DFT results

Q: What does DFT (r2SCAN) give for Lu2WO6(2 1 -1) surface (P2/c)?
A: The surface energy is 1.07 J/m².